Simulation summary

Formula  Case  Theory  Remark  Calculated mean energy of the Bi p level in the gap (above the valence band edge) [eV]  Calculated bottom of the Bi p level in the gap (above the valence band edge) [eV]  Calculated top of the Bi p level in the gap (above the valence band edge) [eV]  Filling of the Bi p level in the gap [%]  Share on Bi of the Bi p level in the gap [%]
3C-SiC (F-43m) with Bi on 6.25% of the C sites (3.0×10²¹ cm⁻³)  periodic array of neutral dopants, at the undoped r2SCAN lattice, no spin-orbit coupling  r2SCAN  not checked against measurements; the valence band edge is ill-defined  0.26  -0.28  0.83  100  31
3C-SiC:Bi (F-43m, 0.926% of C sites, [Bi] = 4.5×10²⁰ cm⁻³)  neutral dopants in a periodic supercell, undoped r2SCAN lattice parameters, without SOC  LAK on r²SCAN geometries  not checked against measurements; the valence band edge is ill-defined  0.22  0.18  0.29  100  27